First-principles data

According to CCSD(T)//ωB97X-D3(BJ), the gas-phase dissociation MoOCl(NEtMe) → MoOCl + NEtMe (remark: not checked against measurements; some of this molecule's thresholds have a large triples correction; a ground state's spin is unsure) has a 0 K bond dissociation energy of 3.44 eV.

According to B2GP-PLYP-D3(BJ)//ωB97X-D3(BJ), the dissociation of gaseous W(PF3)4 into W(PF3)3 and PF3 (remark: not checked against measurements) has a 0 K bond dissociation energy of 1.95 eV.

According to CCSD(T)//ωB97X-D3(BJ), the gas-phase dissociation Co(CO)(NO)(CNMe) → Co(CO)(CNMe) + NO (CNMe: methyl isocyanide) (remark: not checked against measurements; some of this molecule's thresholds have a large triples correction) has a 0 K bond dissociation energy of 1.70 eV.

At the PBE0-D3(BJ)//ωB97X-D3(BJ) level, the gas-phase dissociation VCl3(OtBu) → VCl2(OtBu) + Cl (remark: not checked against measurements) shows a 0 K bond dissociation energy of 3.11 eV.

According to ωB97M-V//ωB97X-D3(BJ), the gas-phase dissociation SbCl3(NHMe2) → SbCl3 + HNMe2 (remark: not checked against measurements) has a 0 K bond dissociation energy of 0.62 eV.

At the r2SCAN-D4//ωB97X-D3(BJ) level, the gas-phase dissociation Sc(vinyl)3 → Sc(vinyl)2 + C2H3 (remark: not checked against measurements) shows a 0 K bond dissociation energy of 3.41 eV.

At the ωB97M-V//ωB97X-D3(BJ) level, the gas-phase dissociation AlMe2(hmds) → AlMe(hmds) + CH3 (hmds: bis(trimethylsilyl)amido) (remark: not checked against measurements) shows a 0 K bond dissociation energy of 3.71 eV.

According to r2SCAN-D4//ωB97X-D3(BJ), the gas-phase dissociation PtMe2(PMe3) → PtMe(PMe3) + CH3 (remark: not checked against measurements) has a 0 K bond dissociation energy of 2.48 eV.

According to ωB97M-V//ωB97X-D3(BJ), the gas-phase dissociation Sc(NH2)(OiPr)2 → Sc(NH2)(OiPr) + OiPr (remark: not checked against measurements) has a 0 K bond dissociation energy of 5.07 eV.

According to B2GP-PLYP-D3(BJ)//ωB97X-D3(BJ), the gas-phase dissociation NbCl4(NHtBu) → NbCl3(NHtBu) + Cl (remark: not checked against measurements) has a 0 K bond dissociation energy of 3.06 eV.

According to B2GP-PLYP-D3(BJ)//ωB97X-D3(BJ), the gas-phase dissociation La(NMe2)2(OH) → La(NMe2)(OH) + NMe2 (remark: not checked against measurements) has a 0 K bond dissociation energy of 3.38 eV.

According to CCSD(T)//ωB97X-D3(BJ), the gas-phase dissociation SnMe3(NCO) → SnMe2(NCO) + CH3 (remark: not checked against measurements) has a 0 K bond dissociation energy of 3.00 eV.

According to r2SCAN-D4//ωB97X-D3(BJ), the gas-phase dissociation Co(CO)2(NO)(PMe3) → Co(CO)2(NO) + PMe3 (remark: not checked against measurements) has a 0 K bond dissociation energy of 2.21 eV.

According to B2GP-PLYP-D3(BJ)//ωB97X-D3(BJ), the gas-phase dissociation NiCl2(tmeda) → NiCl2 + tmeda (tmeda: tetramethylethylenediamine) (remark: not checked against measurements) has a 0 K bond dissociation energy of 2.57 eV.

According to CCSD(T)//ωB97X-D3(BJ), the gas-phase dissociation Ge(NHMe)(NEtMe) → Ge(NHMe) + NEtMe (remark: not checked against measurements) has a 0 K bond dissociation energy of 3.12 eV.

According to r2SCAN-D4//ωB97X-D3(BJ), the gas-phase dissociation SeMe(tBu) → Se(tBu) + CH3 (remark: not checked against measurements) has a 0 K bond dissociation energy of 2.47 eV.

At the B2GP-PLYP-D3(BJ)//ωB97X-D3(BJ) level, the gas-phase dissociation SiF3(iPr-amd) → SiF2(iPr-amd) + F (iPr-amd: N,N'-diisopropylacetamidinato) (remark: not checked against measurements) shows a 0 K bond dissociation energy of 6.88 eV.

According to PBE0-D3(BJ)//ωB97X-D3(BJ), the gas-phase dissociation IrCp(CO)(thf) → IrCp(CO) + THF (thf: tetrahydrofuran) (remark: not checked against measurements; a ground state's spin is unsure) has a 0 K bond dissociation energy of 1.09 eV.

According to CCSD(T)//ωB97X-D3(BJ), the gas-phase dissociation PhPO3H2 → C6H6O2P (SMILES O=[P](O)c1ccccc1) + OH (parent molecule: phenylphosphonic acid) (remark: not checked against measurements) has a 0 K bond dissociation energy of 5.09 eV.

According to PBE0-D3(BJ)//ωB97X-D3(BJ), the gas-phase dissociation In(NH2)(NHtBu)2 → In(NHtBu)2 + NH2 (remark: not checked against measurements) has a 0 K bond dissociation energy of 2.87 eV.

According to B2GP-PLYP-D3(BJ)//ωB97X-D3(BJ), the gas-phase dissociation Co(EtCp)F → CoF + EtCp (remark: not checked against measurements; a ground state's spin is unsure) has a 0 K bond dissociation energy of 3.69 eV.

According to B2GP-PLYP-D3(BJ)//ωB97X-D3(BJ), the gas-phase dissociation La(NH2)(NMe2)2 → La(NMe2)2 + NH2 (remark: not checked against measurements) has a 0 K bond dissociation energy of 3.93 eV.

At the CCSD(T)//ωB97X-D3(BJ) level, the gas-phase dissociation CrCpF → CrF + Cp (remark: not checked against measurements) shows a 0 K bond dissociation energy of 3.43 eV.